DFT results

ε-TiH2 in I4/mmm, (101) surface, 7.6 Å film by LDA (VWN) → DOS within ~0.2 eV of EF 0.597 states/eV per atom
kyanite (Al2SiO5), cadmium dopant on an aluminum site (site 3 of 4), 1 out of 8 by r²SCAN → substitution energy E_sub 8.2 eV
NbSiC2 in No. 156, neutral vacancy on the niobium sublattice (site 2 of 2), periodic cell with 32 atoms by GGA-PBEsol → DOS within ~0.4 eV of EF 0.275 states/eV per atom
Mg3Cd3S3Te2Se in P31m, (10-10) surface, 6.5 Å film by GGA-PBE → γ_surf 0.3 J/m^2
WMoTe4 in No. 51, two-dimensional structure, layer count 1 by r²SCAN → IP 4.9 eV
alpha-cristobalite SiO2 (100) surface in No. 92, 7.6-Å-thick slab by PBE0@PBE → electron affinity (EA) 1.3 eV; vs lab value: SiO2 (amorphous): electron affinity = 0.9 eV (298 K)
BaAl4 (100) surface in No. 139, 4.6-Å-thick slab by GGA-PBEsol → WF 3.0 eV
GaAl2P2As in No. 44 by r2SCAN+D3(BJ) → calculated Eg 1.8 eV
CuCrS2 in No. 160, neutral vacancy on the copper sublattice, periodic cell with 28 atoms by GGA-PBEsol → total magnetization of the cell 20 Bohr magnetons, maximum spin magnetic moment on a single atom 2.543 Bohr magnetons
LiInO2 in No. 166 by MACE-MPA-0 (machine-learned potential) → ΔHf -1.8 eV/atom
AuCu3-type YSn3 in Pm-3m, (111) surface, 5.4 Å film by WC (remark: doubtful: it includes the strain energy of another functional's geometry) → γ_surf 0.7 J/m^2
C15b HfNi5 by SCAN (remark: doubtful) → DOS within ~0.4 eV of EF 0.976 states/eV per atom